When an O atom (bonded to 2 In and 1 Ga; 2.73 Å from the defect) at interstitial H (charge +1; as a hydroxyl; nearest metals Ga at 2.4 Å, Zn at 2.6 Å, Ga at 3.2 Å, In at 3.2 Å and Ga at 3.4 Å) in reduced-density amorphous InGaZnO₄ (ρ = 4.75 g cm⁻³) is calculated with r²SCAN (remark: not checked against measurements; a learned potential made the glass; includes a lasting rearrangement of the glass; without the cell's charged background, about 0.2 eV higher per unit of positive charge; with the core hole its sign may differ), the initial-state oxygen 1s core-electron binding energy minus its mean value in the film without defects is -0.16 eV and the ΔEB(O 1s, initial state) with respect to the same site in the defect-free cell is -0.05 eV.